At the HSE06-D3(BJ)//r²SCAN+rVV10 level, the etch step (*O)3Si(CH3) + Cl(g) → (*O)3Si(CH2•) + HCl(g) (Cl• taking H) on α-cristobalite SiO$_2$ cut along the (101) plane and hydroxylated to 4.9 Q³ Si–OH groups per nm² (1.63 nm² cell) shows a theoretical initial thin-slab band gap including surface states of 7.57 eV, a highest occupied level of the slab relative to the vacuum level before reaction of -8.83 eV, a LUMO level of the slab before the etch step (E$_{vac}$ = 0) of -1.27 eV, a theoretical band gap of the thin slab at the transition state, including surface states of 2.96 eV, a theoretical E$_{LUMO}$ − E$_{HOMO}$ of the reacted thin slab (surface states counted, any gas product removed) of 4.03 eV and a highest occupied eigenvalue of the reacted slab, referenced to the vacuum level, with no gas-phase products present of -6.95 eV.